Calculated properties

## BN [F-43m], recoiling N atom, bonded to 4 B, 184-atom cell at 0 K, kicked along [0.75 0.4 1], 54° from pointing at a bonded neighbour, on a line that passes 0.9 Å from the N atom 2.4 Å ahead, one trajectory after a recoil of 32.6 eV
PBEsol on r2SCAN geometries results
remark: not checked against measurements
stored energy of the relaxed damage: 13.97 eV

## cubic Y<sub>2</sub>O<sub>3</sub> [Ia-3], oxygen self-interstitial (O<sub>i</sub>), net spin moment: 1 μB for charge +1, 0 μB for charge 0
HSE06 results
remark: from an extrapolated curve; such barriers missed their lab check, and real ones can be far lower
electron capture barrier from Marcus theory (initial charge state +1): 1.99 eV

## AlN(10-10) fully covered with Al–OH and N–H groups (one adsorbate per top-layer Al or N), band of the Al-O stretch of OH bonded to Al and Mo (one mode per cell) at the reacting site after the step O-H* + MoO2Cl2 → O-MoO2Cl* + HCl, in-plane cell area of 0.9 nm²
PBEsol results
remark: not checked against measurements; the product may have lower forms
IR intensity per cell with the field normal to the surface: 18 km/mol

## H<sub>3</sub>O⁺-assisted cleavage of the Sn–O bond by HF in water for the Sn(OH)<sub>2</sub>F-OSn(OH)<sub>3</sub> cluster model of SnO<sub>2</sub>, 3 extra explicit H2O, [preassociated etchant] = 1 M, via initial coordination of the entering group to the metal
ωB97M-V/SMD//B3LYP-D4 results
remark: this method missed its lab check; includes the metal's uptake of water; the metal may hold too few waters; forms with a further bridge, which can be much lower, were left out
G(reactant complex) − G(separated reactants) at 25 °C: -135.0 kJ/mol

## bare monoclinic HfO2(001), F atom (bonded to W; one of 2 alike) of intact adsorbed WF6, coverage 0.95 per nm²
r2SCAN+rVV10 results
remark: the surface is metastable, as it has a lower form; at best metastable, as a reacted form is lower; a bond of the surface opens
d(F–W): 1.82 angstrom
vertical position with respect to the top non-H surface atom prior to adsorption: 2.9 angstrom

## a-Ga-Zn-O (cation ratio Ga:Zn = 1:1), O atom (bonded to 1 Ga and 2 Zn at 1.84 to 2.07 Å), melt-quench model no. 7, without defects
r²SCAN results
remark: such values missed their lab check; a learned potential made the glass
¹⁷O quadrupole coupling constant (C_Q): 4.17 MHz
asymmetry parameter η of the electric field gradient tensor: 0.77

## CH<sub>3</sub>CHI on Ru(0001) at an initial Cp coverage of 1.9 nm⁻², in-plane cell area 1.59 nm²
rev-vdW-DF2 results
remark: an adsorbed state may be short-lived
d<sub>min</sub>(H–Ru), adsorbate H to surface Ru: 1.97 angstrom
d<sub>min</sub>(I–Ru), adsorbate I to surface Ru: 2.73 angstrom
longest carbon-hydrogen bond length in the adsorbate: 1.22 angstrom
intra-adsorbate C–C bond length: 1.44 angstrom
intramolecular C–I bond length of the adsorbed species: 2.15 angstrom

## β-Si3N4(0001) with 6.0 NH2 and 6.0 NH per nm², etch step (*N)2(*NH)Si(CH3) + HF(g) + H2O(g) → (*N)2(*NH)SiF + CH4(g) + H2O(g) (HF replacing CH3, with H2O as the proton's relay), 1.50 nm² cell
HSE06-D3(BJ)//r2SCAN+rVV10 with a CCSD(T) cluster correction results
remark: not checked against measurements; a proton is already shared or passed in the adsorbed state
combined adsorption energy E<sub>ads</sub> of both molecules in the pre-reaction complex (negative if favourable): -1.10 eV

## amorphous indium gallium zinc oxide with an atomic ratio of In:Ga:Zn = 1:3:6, interstitial H (charge -1)
r²SCAN results
remark: not checked against measurements; a learned potential made the glass; without the cell's charged background, about 0.2 eV higher per unit of positive charge; with the core hole its sign may differ; some sites include a lasting rearrangement of the glass; most sites probably have a lower form
O 1s core-level shift ΔE<sub>B</sub> in the initial-state approximation, averaged over all O within 4 Å of the defect and referenced to those atoms without the defect (mean value for 32 sites): -0.11 eV
initial-state ΔE<sub>B</sub>(O 1s) (mean for the defect's O neighbors within 4 Å, referenced to the same atoms in the defect-free cell, lowest of 32 sites): -0.28 eV
ΔBE(O 1s) (initial state, with defect minus without for the same atoms, mean over O at r ≤ 4 Å from the defect, max over 32 sites): 0.13 eV

## a free-standing (011) film of 8 cation layers cut from polar orthorhombic (Pca21) Hf0.5Zr0.5O2, polar axis c, Hf and Zr in alternate planes, with 3 × (O added as a peroxide) on each face per 37 Å² cell
LDA on r2SCAN+rVV10 geometries results
remark: not checked against measurements; includes the effect of the field from its faces' net charge; the bare film is only metastable
reaction energy per O added to the bare film as a peroxide from O<sub>2</sub> (negative if favourable): 0.019 eV

## gas-phase protolysis Ni(CH2CHCH2)Cp + (CH3)3CNH2 → Ni((CH3)3CNH)Cp + CH3CHCH2
r2SCAN-D4//ωB97X-D3(BJ) results
remark: the same calculation in ωB97M-V missed its lab check on activation energies; the saddle lies below the separated products
activation enthalpy at 298 K relative to the separated reactants on the singlet surface: 60.1 kJ/mol

## the aqueous cleavage of the Zr-O bond of Zr(OH)F2-OZr(OH)3 (a cluster model of ZrO2) by HF with H3O⁺, 3 further explicit waters, etchant at 1 mol/L, its parts already together, a path on which the metal first binds the new group
LC-ωPBE-D3(BJ)/SMD//B3LYP-D4 results
remark: this method missed its lab check; includes the metal's uptake of water; the metal may hold too few waters; forms with a further bridge, which can be much lower, were left out
G(reactant complex) − G(separated reactants) at 25 °C: -143.3 kJ/mol
G(TS1) − G(separated reactants) for Zr–F formation at 25 °C: -106.0 kJ/mol
Gibbs free energy of the first intermediate (bond intact, new non-water ligand on the metal) relative to the separated reactants at 25 °C: -172.6 kJ/mol
G<sub>rel</sub> of the 2nd TS (2 H transfers, T = 25 °C, zero at isolated reactants): -131.9 kJ/mol
ΔG(IM2) relative to isolated reactants (bond unbroken, new metal-bound group other than H₂O, T = 25 °C): -183.8 kJ/mol
G(TS3, Zr-O breaking) − ΣG(isolated reactants) at 25 °C: -126.3 kJ/mol

## 3C-SiC(001)-2×1 with the rest of the surface covered by H, reaction PH2* → PH* + H* (decomposition of an adsorbed fragment; the group's H moves to a surface Si atom that is bonded to its site) at the two atoms of one dimer (Si-PH2 and bare Si), A = 1.52 nm² per surface cell
ωB97M-V//r2SCAN+rVV10 results
remark: not checked against measurements; the reference surface relaxed to a lower form
reaction energy ΔE: -0.32 eV

## CO loss from adsorbed Rh(hfac)(CO)<sub>2</sub>, Rh(hfac)(CO)<sub>2</sub>* → Rh(hfac)(CO)* + CO*, on Rh(211) at an H precoverage of 10.1 nm⁻², 1.78 nm² cell, hfac: hexafluoroacetylacetonate
optB88-vdW//rev-vdW-DF2 results
remark: the same calculation in rev-vdW-DF2 missed its lab check on clean surfaces' barriers
forward barrier E<sub>a</sub>,fwd, referenced to the adsorbed reactant: 0.06 eV
transition-state energy relative to the gas-phase reactant: -2.71 eV

## a-In-Zn-O (cation ratio In:Zn = 5:1), In atom (neighbours O at 2.03, 2.04, 2.11, 2.24 and 2.44 Å; nearest metal In at 3.00 Å; 3.77 Å from the defect) at an O vacancy holding one H (charge 0; as H on metal; the missing O was bonded to 4 In; nearest metals In at 1.8 Å, In at 2.4 Å, In at 2.7 Å, In at 2.7 Å and Zn at 3.4 Å)
HSE06 on r2SCAN geometries results
remark: not checked against measurements; a learned potential made the glass; it may ionize in a larger cell; this method's Ga and In couplings were 30 to 70% too small in two measured radicals; the isotropic part lacks core polarization; this form is never the stable one in HSE06
Fermi contact term for ¹¹⁵In: 69.2 MHz
smallest-magnitude principal value of the ¹¹⁵In hyperfine tensor: 55.1 MHz
principal ¹¹⁵In hyperfine coupling constant of intermediate magnitude: 58.3 MHz
strongest principal hyperfine coupling to the indium-115 nucleus: 94.1 MHz

## amorphous indium gallium zinc oxide with an atomic ratio of In:Ga:Zn = 1:3:2, O atom (bonded to 1 In and 2 Ga; 3.61 Å from the defect) at interstitial H (charge +1; as a hydroxyl; nearest metals Ga at 2.3 Å, Zn at 2.4 Å, Zn at 2.5 Å, Zn at 2.7 Å and Ga at 2.9 Å)
HSE06 on r2SCAN geometries results
remark: such values missed their lab check; a learned potential made the glass; includes a lasting rearrangement of the glass
¹⁷O quadrupole coupling constant (C_Q): 5.24 MHz

## Si(100)-(2×1), with one H on each dimer atom, V atom (in C6H14O3V; bonded to 3 O, and to Si of the surface) of the adsorbed product of the step Si-H* + VO(OiPr)3 → Si-VO(OiPr)2* + iPrOH, coverage 0.85 per nm²
r2SCAN+rVV10 results
remark: the product may have lower forms
d<sub>min</sub>(V–O): 1.59 angstrom
largest bond length d(V–O): 1.75 angstrom
adsorbate–surface V–Si bond length: 2.49 angstrom
vertical position with respect to the top non-H surface atom prior to adsorption: 2.5 angstrom

## t-phase ZrO<sub>2</sub> (P42/nmc) with 12.5% Gd (cation-site basis) and 3.12% compensating O vacancies (O-site basis), epitaxial constraint: polar phase (111), biaxial strain 0%, orientation of lowest energy for this phase, 1 SQS, Zr<sub>28</sub>Gd<sub>4</sub>O<sub>62</sub>
r2SCAN+rVV10 results
remark: this method missed its lab check; a more distorted form of the stress-free polar phase is lower; the tetragonal cell is distorted, and is tetragonal only on average
ΔE relative to the polar Pca2_1 film: -50.8 meV per formula unit

## rutile SnO<sub>2</sub> [P4<sub>2</sub>/mnm], cobalt-on-tin substitution (Co<sub>Sn</sub>), zero charge, 1 unpaired e⁻, directional avg.
HSE06 (partly with r2SCAN force constants) + T-matrix and Boltzmann transport results
remark: the same calculation in r2SCAN missed its lab check; leaves out scattering by the defect's spin or reorientation
lattice thermal conductivity κ<sub>L</sub> (300 K, 1e17 defects/cm³): 47.7 W m-1 K-1
κ<sub>lat</sub>(300 K) at a defect concentration of 1×10¹⁸ cm⁻³: 47.6 W m-1 K-1
lattice thermal conductivity (LTC) with 1 × 10^19 defects/cm^3 at T = 300 K: 46.7 W m-1 K-1
300 K lattice thermal conductivity at a defect density of 1E20 cm-3: 40.1 W m-1 K-1
phonon thermal conductivity at 300 K and a defect density of 1 × 10²¹ cm⁻³: 23.0 W m-1 K-1

## anation of [Ti(H<sub>2</sub>O)<sub>6</sub>]³⁺ by C<sub>2</sub>H<sub>3</sub>O<sub>2</sub>⁻ in aqueous medium to yield [Ti(C<sub>2</sub>H<sub>3</sub>O<sub>2</sub>)(H<sub>2</sub>O)<sub>5</sub>]²⁺ and H<sub>2</sub>O, ligand, in any protonation state: acetate
ωB97M-V/C-PCM//B3LYP-D4 with no outer waters results
remark: the same calculation in ωB97M-V/SMD missed its lab check
base-10 logarithm of the binding constant K at 25 °C: 24.0

## CoCl<sub>2</sub>(10-14) slab with one more CoCl<sub>2</sub> unit, reaction Co(THF)* + THF(g) → Co(THF)2* at the added Co atom (originally bonded to 4 Cl), surface area of 1.49 nm² per cell
r2SCAN+rVV10 results
remark: not checked against measurements
energy of reaction for ligand uptake: -0.87 eV

## SiO<sub>2</sub>(101) surface in the α-cristobalite phase with a silanol number of 4.9 OH/nm² (single silanols), etch step (*NH)SiF(CH3)2 + HF(g) → *NH2 + SiF2(CH3)2(g) (HF breaking the last Si-N back bond), simulation cell of 1.63 nm²
rev-vdW-DF2//r2SCAN+rVV10 results
remark: not checked against measurements
binding energy of the reactant to the surface (negative if bound): -0.37 eV
ΣE(isolated products) − ΣE(isolated reactants): -0.57 eV
ΔE<sub>rxn</sub> from isolated reactants to adsorbed products (before desorption): -1.00 eV
desorption energy of the gas-phase product: 0.42 eV

## α-Ge, arsenic–aluminum complex (As<sub>Ge</sub>–Al<sub>Ge</sub>), at the measured lattice, charge 0, C3v symmetry, local vibrational mode: the 2nd highest of 2, mainly a stretch of As-Al
RPBE results
harmonic frequency calculated in the 64-atom host supercell with one k-point: 353 cm⁻¹

## Ti(0001) with one top-layer Ti atom replaced by Nb
r2SCAN+rVV10 on rescaled rev-vdW-DF2 geometries results
remark: the same calculation in rev-vdW-DF2 missed its lab check on pure metals; magnetic, but relaxed without spin
substitutional formation energy E<sub>form</sub> (Nb supplied by solid niobium, Ti removed to solid titanium): 0.29 eV